Compound & Symmetry & Case & Method & Remark & Result \\
\hline
monoclinic HfO2 & P21/c & Y on Hf's site next to interstitial H, charge 0 & DFT (r2SCAN) & such values missed their lab check & initial-state O 1s binding-energy shift from the perfect crystal (one atom 1.1 Å from the defect's centre) 1.37 eV; initial-state O 1s binding-energy shift from the perfect crystal (one atom 2.1 Å from the defect's centre) -0.28 eV; initial-state O 1s binding-energy shift from the perfect crystal (one atom 2.2 Å from the defect's centre) -0.16 eV; initial-state O 1s binding-energy shift from the perfect crystal (one atom 2.3 Å from the defect's centre) -0.28 eV; initial-state O 1s binding-energy shift from the perfect crystal (one atom 2.7 Å from the defect's centre) -0.29 eV; initial-state O 1s binding-energy shift from the perfect crystal (one atom 3.0 Å from the defect's centre) 0.07 eV \\
α-quartz SiO2 & P3221 & Ge on Si's site next to Sn on Si's site, charge 0 & DFT (r2SCAN) & such values missed their lab check & initial-state O 1s binding-energy shift from the perfect crystal (one atom 3.1 Å from the defect's centre) 0.02 eV; initial-state Si 2p binding-energy shift from the perfect crystal (one atom 3.5 Å from the defect's centre) 0.00 eV; initial-state Si 2p binding-energy shift from the perfect crystal (one atom 3.6 Å from the defect's centre) -0.16 eV; initial-state Si 2p binding-energy shift from the perfect crystal (one atom 3.8 Å from the defect's centre) -0.01 eV; initial-state Si 2p binding-energy shift from the perfect crystal (one atom 4.0 Å from the defect's centre) -0.14 eV; initial-state Si 2p binding-energy shift from the perfect crystal (one atom 4.1 Å from the defect's centre) -0.10 eV \\